{"compound": "ZnZrF6", "space_group": "R-3, rhombohedral", "method": "GGA-PBEsol", "calculated band gap [eV]": 6.3}
{"compound": "Ga2SSe2", "space_group": "Imm2, orthorhombic", "method": "GGA-PBEsol", "shear modulus (Hill average) [GPa]": 21.55, "Young's modulus (Hill average) [GPa]": 53.01, "Poisson's ratio (Hill average)": 0.230, "longitudinal speed of sound in a polycrystal [km/s]": 3.627, "transverse speed of sound in a polycrystal [km/s]": 2.148}
{"compound": "AgNCO", "space_group": "Cmcm, orthorhombic", "system": "ε_biax = -1% in the (100) plane", "method": "rVV10", "calculated smallest direct gap [eV]": 2.173}
{"compound": "BaOBr", "space_group": "C2/m", "method": "r2SCAN+D3(BJ)", "remark": "doubtful", "hole mass (harmonic mean over directions) [m_e]": 5.559}
{"compound": "CsRbH2Cl4", "space_group": "I422, tetragonal", "method": "GGA-PBEsol", "remark": "without LO-TO splitting", "top optical phonon [cm⁻¹]": 1017}
{"compound": "TiNbMoAl", "space_group": "P4mm", "system": "+5.4% shear strain between [001] and [110]", "method": "SevenNet-0 (machine-learned potential)", "remark": "without LO-TO splitting", "top optical phonon [cm⁻¹]": 278}
{"compound": "SrAl2S4", "space_group": "Cccm, orthorhombic", "method": "PET-OMat-S (machine-learned potential)", "mean lattice thermal conductivity at 300 K [W/(m K)]": 3.597, "mean lattice thermal conductivity at 300 K with a single isotope of each element [W/(m K)]": 3.633}
{"compound": "Au2CdI4", "space_group": "I-42m, tetragonal", "method": "PET-OMat-S (machine-learned potential)", "remark": "without LO-TO splitting", "top optical phonon [cm⁻¹]": 131}
{"compound": "AgTaF6", "space_group": "R-3m", "method": "TASK", "remark": "doubtful", "hole mass (harmonic mean over directions) [m_e]": 5.311}
{"compound": "GeC", "space_group": "P4_2/mnm, tetragonal", "method": "GGA-PBEsol", "mean electronic relative permittivity": 7.893, "long-wavelength refractive index (mean over directions)": 2.809, "birefringence (extraordinary less ordinary index)": -0.085}
{"compound": "Ag2ZnTiTe4", "space_group": "I-4, tetragonal", "method": "SevenNet-l3i5 (machine-learned potential)", "elastic constant C44 [GPa]": 13.69, "Poisson's ratio (Hill average)": 0.388, "longitudinal speed of sound in a polycrystal [km/s]": 3.100, "transverse speed of sound in a polycrystal [km/s]": 1.327, "elastic Debye temperature [K]": 140.3}
{"compound": "AgHg2GaTe4", "space_group": "I-42m", "method": "HSE", "calculated smallest direct gap [eV]": 0.556}
{"compound": "B4AsP3", "space_group": "Cm, monoclinic", "method": "GGA-PBEsol", "energy of formation [eV per atom]": -0.3}
{"compound": "Sc2Te2Se", "space_group": "Cc, monoclinic", "system": "shear strain of +4.5% between the [010] and [001] directions", "method": "GW (G0W0 from HSE06)", "calculated band gap [eV]": 1.5}
{"compound": "Cu4P", "space_group": "I4/m, tetragonal", "method": "GGA-PBEsol", "bulk modulus [GPa]": 157}
{"compound": "Ti4RuPd", "space_group": "P4/mmm", "method": "GGA-PBEsol", "lowest optical phonon at the zone centre (negative if imaginary) [cm⁻¹]": 105.1, "resistivity from phonons at 300 K (in the basal plane) [μΩ cm]": 16.66, "resistivity from phonons at 300 K (along c) [μΩ cm]": 26.60, "electron-phonon coupling constant λ": 0.291, "electrons' mean free path at 300 K [nm]": 7.420}
{"compound": "Hf2TaIrO8", "space_group": "Cmm2", "method": "DFT-LDA", "calculated smallest direct gap [eV]": 0.797}
{"compound": "Mg4SSe2Te", "space_group": "P-4m2, tetragonal", "method": "GGA-PBEsol", "mean electron mass [electron masses]": 0.20}
{"compound": "SrMgAgSn2", "space_group": "I-4m2", "system": "+3% uniaxial strain along [001]", "method": "HSE", "remark": "without LO-TO splitting", "top optical phonon [cm⁻¹]": 224}
{"compound": "Cd3Zn2Te5", "space_group": "I-4m2", "method": "GGA-PBEsol", "mean electron mass [electron masses]": 0.07}
{"compound": "Hf3SSe2Te3", "space_group": "P3m1", "method": "rVV10", "lowest optical phonon at the zone centre (negative if imaginary) [cm⁻¹]": 17.68}
{"compound": "Be2Ta", "space_group": "P6/mmm, hexagonal", "method": "HSE", "calculated band gap [eV]": 0.0}
{"compound": "Te2Se", "space_group": "P6_3mc, hexagonal", "system": "uniaxial strain ε = +1% along [1-100]", "method": "evGW0@PBEsol", "calculated band gap [eV]": 0.6}
{"compound": "ScIn3O6", "space_group": "P-6m2, hexagonal", "method": "r²SCAN", "volume [Å³ per atom]": 13}
{"compound": "Ta4NbW", "space_group": "C2/m, monoclinic", "system": "ε_biax = -0.8% in the (010) plane", "method": "r²SCAN", "longest distance from Nb to its first shell of neighbours [Å]": 2.829, "strain normal to the (010) plane [%]": 0.811}
{"compound": "β1-Cu3Al", "space_group": "Fm-3m", "system": "-1.5% uniaxial strain along [111]", "method": "GGA-PBEsol", "lowest optical phonon at the zone centre (negative if imaginary) [cm⁻¹]": 161.2}
{"compound": "VPd2Au", "space_group": "P4/mmm, tetragonal", "system": "uniaxial strain ε = -0.75% along [100]", "method": "GGA-PBEsol", "lowest optical phonon at the zone centre (negative if imaginary) [cm⁻¹]": 76.36}
{"compound": "BaSrMg", "space_group": "F-43m, cubic", "method": "HSE", "calculated band gap [eV]": 0.0}
{"compound": "CdSn2I3Br3", "space_group": "Cm, monoclinic", "method": "HSE", "calculated band gap [eV]": 2.5}
{"compound": "CaZn3Te4", "space_group": "Pm, monoclinic", "method": "GGA-PBEsol", "lowest optical phonon at the zone centre (negative if imaginary) [cm⁻¹]": 10.98}
{"compound": "Na2Cu2ZrO4", "space_group": "C2/m", "method": "HSE", "calculated smallest direct gap [eV]": 3.731}
{"compound": "Ag2SiSe3", "space_group": "P2_1/c, monoclinic", "system": "uniaxial strain ε = -1.2% along [010]", "method": "GGA-PBEsol", "volume [Å³ per atom]": 23}